Simulation summary

Cu2InAlSe4 in I-42m, No. 121, Sn incorporated on the In sublattice
functional: r²SCAN with HSE06 band edges
unpaired electrons (charge +1): 0.00
unpaired electrons (charge 0): 1

Al2MoO6 in P42/mnm, interstitial Mo
functional: r²SCAN with HSE06 band edges
unpaired electrons (charge +6): 0.00
unpaired electrons (charge +5): 1

CaFe2O4-type BaLa2O4, O monovacancy, Wyckoff position 4c at (0.49, 0.25, 0.28)
functional: r²SCAN with HSE06 band edges
remark: further charges may be stable
unpaired electrons (charge +2): 0.00
unpaired electrons (charge +1): 1
unpaired electrons (charge 0): 0.00

AgAuO2 in P21/c, Cl on O's site
functional: r²SCAN with HSE06 band edges
remark: further charges may be stable
unpaired electrons (charge +1): 0.00
unpaired electrons (charge 0): 1
unpaired electrons (charge -1): 2

GeSiS4 in I-4, N on S's site
functional: r²SCAN with HSE06 band edges
unpaired electrons (charge +1): 0.00
unpaired electrons (charge 0): 1
unpaired electrons (charge -1): 0.00

AgCd2GaS4 in I-42m, Ag vacancy
functional: r²SCAN with HSE06 band edges
remark: further charges may be stable
unpaired electrons (charge 0): 1
unpaired electrons (charge -1): 0.00

YSbSe3 in P2_1/m, No. 11, Sn incorporated on the Sb sublattice
functional: r²SCAN+rVV10 with HSE06 band edges
unpaired electrons (charge +1): 0.00
unpaired electrons (charge 0): 1
unpaired electrons (charge -1): 0.00

WMoO6 in Amm2, Mo on W's site
functional: r²SCAN with HSE06 band edges
remark: Its formation energy is below zero at every Fermi level, so either the crystal takes up this defect in bulk, or a competing phase that would limit it isn't listed
unpaired electrons (charge +3): 1
unpaired electrons (charge +2): 0.00
unpaired electrons (charge 0): 0.00

Sr3Al2As4 in C2/c, No. 15, Mg incorporated on the Al sublattice
functional: r²SCAN+rVV10 with HSE06 band edges
remark: further charges may be stable
unpaired electrons (charge 0): 1
unpaired electrons (charge -1): 0.00

K3Al2As3 in P2_1/m, No. 11, Mn incorporated on the Al sublattice
functional: r²SCAN+rVV10 with HSE06 band edges
unpaired electrons (charge +1): 3
unpaired electrons (charge 0): 4
unpaired electrons (charge -1): 5

TeSe5 in C2, No. 5, Te monovacancy
functional: r²SCAN+rVV10 with HSE06 band edges
remark: further charges may be stable; From another starting structure this defect rearranged the whole cell, so a lower form exists, its energies are upper limits, and its levels may be wrong
unpaired electrons (charge +2): 0.00
unpaired electrons (charge +1): 1
unpaired electrons (charge -1): 1
unpaired electrons (charge -2): 0.00

wurtzite GaP, Ga monovacancy
functional: r²SCAN with HSE06 band edges
remark: further charges may be stable
unpaired electrons (charge +1): 0.00
unpaired electrons (charge -2): 1
unpaired electrons (charge -3): 0.00

YSc3O6 in P2_1/m, No. 11, N incorporated on the O sublattice, Wyckoff 2e, x = 0.92, y = 0.25, z = 0.59
functional: r²SCAN with HSE06 band edges
unpaired electrons (charge +3): 2
unpaired electrons (charge +2): 1
unpaired electrons (charge +1): 0.00
unpaired electrons (charge 0): 1
unpaired electrons (charge -1): 0.00

ZnIn2SnP4 in I-42m, No. 121, Zr incorporated on the In sublattice
functional: r²SCAN with HSE06 band edges
remark: further charges may be stable
unpaired electrons (charge +1): 0.00
unpaired electrons (charge 0): 1

Lu2Ti4O11 in C2/c, No. 15, native Lu interstitial
functional: r²SCAN with HSE06 band edges
remark: further charges may be stable
unpaired electrons (charge +3): 0.00
unpaired electrons (charge +2): 1

TiSi2O6 in C2/c, No. 15, native Ti interstitial
functional: r²SCAN with HSE06 band edges
remark: further charges may be stable
unpaired electrons (charge +4): 0.00
unpaired electrons (charge +3): 1
unpaired electrons (charge +2): 2
unpaired electrons (charge +1): 3